Crystal; Space group; System; Method; Remark; Result
monoclinic TaW3S5Se3; Pm, #6; -; v2-sregTM; -; DOS within ~0.4 eV of EF 0.226 states/eV per atom
copper germanium telluride (Cu2GeTe3); -; (010)-oriented film, about 13 Å thick, with Se for the outermost Te; r²SCAN; -; WF 4.74 eV
rhombohedral Cd4ZnSeTe4; R3m, #160; -; LDA; -; directionally averaged hole effective mass (harmonic mean) 0.108 m0
cubic Ti3Sn; Pm-3m, #221; -; rVV10+SOC; -; DOS within ~0.4 eV of EF 1.537 states/eV per atom
Mg4NiCu2; R-3m; neutral Mg-on-Ni antisite, 28-atom cell, from the pure elements; LDA; doubtful: it includes the strain energy of another functional's geometry; E_form 0.31 eV
tetragonal In4GeS3; I4/mmm, #139; (100)-oriented surface, 8.4 Å film; GGA-PBEsol; -; DOS within ~0.2 eV of EF 0.255 states/eV per atom
rhombohedral Mg4Ag3Sn; R-3m, #166; -; r²SCAN+D3(BJ); -; DOS within ~0.4 eV of EF 0.260 states/eV per atom
ZrAg4; Immm; (001) surface, 14.5 Å film; EAM (force field); -; specific surface energy 0.91 J m⁻²